{"formula": "TaMo3C2N2", "sg": "P-6m2", "xc": "HSE06 hybrid DFT", "remark": "doubtful: it includes the strain energy of another functional's geometry", "formation energy [eV per atom]": -0.45}
{"formula": "HfFeGe", "sg": "I4/mmm", "case": "(001) facet, d_slab = 6.6 Å", "xc": "BEEF-vdW", "density of states within about 0.2 eV of the Fermi level [states/eV per atom]": 0.909, "spin polarisation near the Fermi level [%]": 20.51, "largest spin moment on one atom [μB]": 2.020}
{"formula": "HfSn4SSe9", "case": "Al_{Sn} (site 2 of 4) in a sheet, 12.5% Al-doped", "xc": "DFT-LDA", "remark": "doubtful", "net spin moment of the cell [μB]": 0.000, "largest spin moment on one atom [μB]": 0.000}
{"formula": "La2Ru3Co", "sg": "R-3m", "case": "Ba_{La}, 1/8 substitution", "xc": "PET-OMat-S (machine-learned potential)", "substitution energy [eV]": 2.11}
{"formula": "PdAu4Ag4", "sg": "I4/mmm", "xc": "AM05", "remark": "doubtful: it includes the strain energy of another functional's geometry", "formation energy [eV per atom]": -0.06}
{"formula": "BaPb2", "sg": "Pnma", "xc": "MS-PBEl", "calculated band gap [eV]": 0.00}
{"formula": "BaSe3", "sg": "P2_12_12", "case": "Br_{Se} (site 2 of 3), 1/24 substitution", "xc": "PET-MAD-S 1.6+D3(BJ) (machine-learned potential)", "substitution energy [eV]": -0.93}
{"formula": "ordered Hf1.5Ti0.5Pd", "sg": "P4mm", "xc": "HSE06 hybrid DFT", "density of states within about 0.4 eV of the Fermi level [states/eV per atom]": 0.539}
{"formula": "MoCr", "sg": "Cmmm", "xc": "r2SCAN meta-GGA", "density of states within about 0.2 eV of the Fermi level [states/eV per atom]": 0.679, "mean Fermi velocity [10⁵ m/s]": 6.077}
{"formula": "ZnIn2VO6", "sg": "P1", "case": "neutral Vac_{In} (site 1 of 2), 30-site supercell", "xc": "r2SCAN meta-GGA", "net spin moment of the cell [μB]": 0.000, "largest spin moment on one atom [μB]": 0.000}
{"formula": "HgGeSe", "sg": "P3m1", "case": "Zn substituting for Hg, 1 in 9", "xc": "GGA-PBEsol", "substitution energy [eV]": 0.24}
{"formula": "Ru2IrO6", "case": "slab model of the (0001) surface, approximately 8 Å thick, {111} in cubic notation, with selenium replacing the outermost oxygen", "xc": "PBEsol+SOC", "net magnetic moment [μB per atom]": 0.32}